Calculated properties

Task: estimate the HSE06 result for a P atom occupying an As lattice site (P<sub>As</sub>) in AsYZr [P4/nmm] (1 in 8).
Answer: electronic DOS in a window of about ±0.4 eV centered on the Fermi energy 0.610 states/eV per atom